Computed values

With r2SCAN, we obtain for a phosphorus substitutional on selenium in cubic ZnSe (lowest formation energy configuration for each q) (remark: not checked against measurements) an elastic dipole P at charge -1, Fermi level at the valence band maximum, with Pij = P δij (positive for expansion of the host) of -2.3 eV.
With HSE06, we obtain for an yttrium substitutional on indium in zinc-blende InP (lowest formation energy configuration for each q) a one third of the trace of the isotropic elastic dipole tensor, Tr(P)/3, in the 0 charge state (positive if the defect expands the lattice) of 4.8 eV.
With HSE06, we obtain for Ti on B's site in BN (F-43m) (in its lowest form at each charge) (remark: not checked against measurements) an elastic dipole P at charge +1, Fermi level at the valence band maximum, with Pij = P δij (positive for expansion of the host) of 28.4 eV.
Calculations on a silver interstitial in cubic GaAs (lowest formation energy configuration for each q) with DD-r2SCAN yield an elastic dipole P at charge +1, Fermi level at the valence band maximum, with Pij = P δij (positive for expansion of the host) of 8.3 eV.